Simulation summary

Crystal & Space group & Method & Result \\
\hline
In$_{3}$AgY$_{2}$ & P3m1, no. 156 & r2SCAN & Im ε$_{inter}$ at ħω = 3 eV 16; Im ε$_{inter}$ at ħω = 5 eV 7.1 \\
OsNpPN & P4/nmm, no. 129 & r2SCAN & Im ε$_{inter}$ at ħω = 3 eV 12; Im ε$_{inter}$ at ħω = 5 eV 7.9 \\
Ga$_{2}$Au$_{4}$ScCa & R-3m, no. 166 & r2SCAN & Im ε$_{inter}$ at ħω = 0.5 eV 94; Im ε$_{inter}$ at ħω = 0.75 eV 72; Im ε$_{inter}$ at ħω = 1 eV 42; Im ε$_{inter}$ at ħω = 1.25 eV 27; Im ε$_{inter}$ at ħω = 1.5 eV 19; Im ε$_{inter}$ at ħω = 2 eV 10 \\
Ir$_{5}$CuS$_{8}$ & F-43m, no. 216 & r2SCAN & Im ε$_{inter}$ at ħω = 0.5 eV 22; Im ε$_{inter}$ at ħω = 0.75 eV 40; Im ε$_{inter}$ at ħω = 1 eV 21; Im ε$_{inter}$ at ħω = 1.25 eV 12; Im ε$_{inter}$ at ħω = 1.5 eV 7.0; Im ε$_{inter}$ at ħω = 2 eV 9.0 \\
hexagonal BaVS3 & P63/mmc & r2SCAN & Im ε$_{inter}$ at ħω = 0.5 eV 22; Im ε$_{inter}$ at ħω = 0.75 eV 13; Im ε$_{inter}$ at ħω = 1 eV 7.9; Im ε$_{inter}$ at ħω = 1.25 eV 3.4; Im ε$_{inter}$ at ħω = 1.5 eV 2.6; Im ε$_{inter}$ at ħω = 2 eV 2.6 \\
Sc6SnTe5 & C2/m & r2SCAN+rVV10 & Im ε$_{inter}$ at ħω = 3 eV 6.1; Im ε$_{inter}$ at ħω = 5 eV 8.6 \\
V4Ru5Si & P4/mmm & r2SCAN & Im ε$_{inter}$ at ħω = 3 eV 31; Im ε$_{inter}$ at ħω = 5 eV 12 \\
Bi$_{2}$AuSr$_{2}$ & C2/m, no. 12 & r2SCAN+rVV10 & Im ε$_{inter}$ at ħω = 0.5 eV 18; Im ε$_{inter}$ at ħω = 0.75 eV 22; Im ε$_{inter}$ at ħω = 1 eV 14; Im ε$_{inter}$ at ħω = 1.25 eV 15; Im ε$_{inter}$ at ħω = 1.5 eV 14; Im ε$_{inter}$ at ħω = 2 eV 15 \\
InZn & P6$_{3}$/mmc, no. 194 & r2SCAN & Im ε$_{inter}$ at ħω = 3 eV 6.1; Im ε$_{inter}$ at ħω = 5 eV 1.9 \\
AlAuLa & P-6m2, no. 187 & r2SCAN & Im ε$_{inter}$ at ħω = 3 eV 8.2; Im ε$_{inter}$ at ħω = 5 eV 7.3 \\
In$_{3}$Pd$_{4}$MgBa$_{2}$ & P-4m2, no. 115 & r2SCAN & Im ε$_{inter}$ at ħω = 3 eV 7.0; Im ε$_{inter}$ at ħω = 5 eV 3.8 \\
Ba2In3Bi2 & C2/m & r2SCAN+rVV10 & Im ε$_{inter}$ at ħω = 3 eV 14; Im ε$_{inter}$ at ħω = 5 eV 5.8 \\
Ca2Fe5B4 & Fmmm & r2SCAN & Im ε$_{inter}$ at ħω = 3 eV 12; Im ε$_{inter}$ at ħω = 5 eV 6.5 \\
Sn$_{3}$InNi$_{4}$Ca$_{2}$ & P-4m2, no. 115 & r2SCAN & Im ε$_{inter}$ at ħω = 3 eV 7.5; Im ε$_{inter}$ at ħω = 5 eV 6.3 \\
Ni$_{2}$Ti$_{6}$N & C2/m, no. 12 & r2SCAN & Im ε$_{inter}$ at ħω = 0.5 eV 64; Im ε$_{inter}$ at ħω = 0.75 eV 52; Im ε$_{inter}$ at ħω = 1 eV 43; Im ε$_{inter}$ at ħω = 1.25 eV 38; Im ε$_{inter}$ at ħω = 1.5 eV 31; Im ε$_{inter}$ at ħω = 2 eV 21 \\
InNiMg$_{2}$ & P6$_{3}$/mmc, no. 194 & r2SCAN & Im ε$_{inter}$ at ħω = 3 eV 15; Im ε$_{inter}$ at ħω = 5 eV 4.6 \\
Cu9Al2Ge & P4/mmm & r2SCAN & Im ε$_{inter}$ at ħω = 0.5 eV 72; Im ε$_{inter}$ at ħω = 0.75 eV 29; Im ε$_{inter}$ at ħω = 1 eV 18; Im ε$_{inter}$ at ħω = 1.25 eV 11; Im ε$_{inter}$ at ħω = 1.5 eV 9.0; Im ε$_{inter}$ at ħω = 2 eV 6.5 \\
Ir$_{3}$Te$_{4}$Se$_{2}$ & C2/m, no. 12 & r2SCAN & Im ε$_{inter}$ at ħω = 3 eV 18; Im ε$_{inter}$ at ħω = 5 eV 9.3 \\
In$_{3}$Rh$_{2}$RuMg$_{3}$ & P-62m, no. 189 & r2SCAN & Im ε$_{inter}$ at ħω = 3 eV 11; Im ε$_{inter}$ at ħω = 5 eV 6.5 \\
Sc$_{2}$SbS & R-3m, no. 166 & r2SCAN & Im ε$_{inter}$ at ħω = 3 eV 10; Im ε$_{inter}$ at ħω = 5 eV 7.9 \\
Zn$_{3}$Mg$_{3}$La$_{2}$Ge$_{3}$ & P-62m, no. 189 & r2SCAN & Im ε$_{inter}$ at ħω = 3 eV 21; Im ε$_{inter}$ at ħω = 5 eV 7.8 \\
Sn$_{8}$AgSr$_{2}$ & P4/mmm, no. 123 & r2SCAN & Im ε$_{inter}$ at ħω = 0.5 eV 127; Im ε$_{inter}$ at ħω = 0.75 eV 89; Im ε$_{inter}$ at ħω = 1 eV 82; Im ε$_{inter}$ at ħω = 1.25 eV 47; Im ε$_{inter}$ at ħω = 1.5 eV 28; Im ε$_{inter}$ at ħω = 2 eV 16 \\
Zn$_{2}$AgLa & Cmcm, no. 63 & r2SCAN & Im ε$_{inter}$ at ħω = 3 eV 9.3; Im ε$_{inter}$ at ħω = 5 eV 5.4 \\
plutonium disilicide & P6/mmm, no. 191 & r2SCAN & Im ε$_{inter}$ at ħω = 3 eV 14; Im ε$_{inter}$ at ħω = 5 eV 13 \\
Os$_{2}$SrP$_{2}$ & I4/mmm, no. 139 & r2SCAN & Im ε$_{inter}$ at ħω = 3 eV 9.7; Im ε$_{inter}$ at ħω = 5 eV 4.9 \\
Pd$_{4}$Se & P-42$_{1}$c, no. 114 & r2SCAN & Im ε$_{inter}$ at ħω = 0.5 eV 78; Im ε$_{inter}$ at ħω = 0.75 eV 51; Im ε$_{inter}$ at ħω = 1 eV 42; Im ε$_{inter}$ at ħω = 1.25 eV 30; Im ε$_{inter}$ at ħω = 1.5 eV 23; Im ε$_{inter}$ at ħω = 2 eV 17 \\
SnAu$_{3}$Mg$_{2}$ & P4/mmm, no. 123 & r2SCAN & Im ε$_{inter}$ at ħω = 0.5 eV 98; Im ε$_{inter}$ at ħω = 0.75 eV 90; Im ε$_{inter}$ at ħω = 1 eV 63; Im ε$_{inter}$ at ħω = 1.25 eV 51; Im ε$_{inter}$ at ħω = 1.5 eV 41; Im ε$_{inter}$ at ħω = 2 eV 19 \\
Mg2ZrPt9 & P4/mmm & r2SCAN & Im ε$_{inter}$ at ħω = 0.5 eV 49; Im ε$_{inter}$ at ħω = 0.75 eV 34; Im ε$_{inter}$ at ħω = 1 eV 28; Im ε$_{inter}$ at ħω = 1.25 eV 27; Im ε$_{inter}$ at ħω = 1.5 eV 25; Im ε$_{inter}$ at ħω = 2 eV 30 \\
TiAgZn2 & Fm-3m & r2SCAN & Im ε$_{inter}$ at ħω = 0.5 eV 70; Im ε$_{inter}$ at ħω = 0.75 eV 28; Im ε$_{inter}$ at ħω = 1 eV 29; Im ε$_{inter}$ at ħω = 1.25 eV 24; Im ε$_{inter}$ at ħω = 1.5 eV 21; Im ε$_{inter}$ at ħω = 2 eV 16 \\
Pt$_{2}$Pd$_{3}$Ba & P6/mmm, no. 191 & r2SCAN & Im ε$_{inter}$ at ħω = 0.5 eV 56; Im ε$_{inter}$ at ħω = 0.75 eV 43; Im ε$_{inter}$ at ħω = 1 eV 35; Im ε$_{inter}$ at ħω = 1.25 eV 31; Im ε$_{inter}$ at ħω = 1.5 eV 27; Im ε$_{inter}$ at ħω = 2 eV 19 \\
PdNiNb & Cmcm, no. 63 & r2SCAN & Im ε$_{inter}$ at ħω = 3 eV 25; Im ε$_{inter}$ at ħω = 5 eV 9.9 \\
WNi2Ir & I-4m2 & r2SCAN & Im ε$_{inter}$ at ħω = 0.5 eV 38; Im ε$_{inter}$ at ħω = 0.75 eV 40; Im ε$_{inter}$ at ħω = 1 eV 38; Im ε$_{inter}$ at ħω = 1.25 eV 36; Im ε$_{inter}$ at ħω = 1.5 eV 34; Im ε$_{inter}$ at ħω = 2 eV 31 \\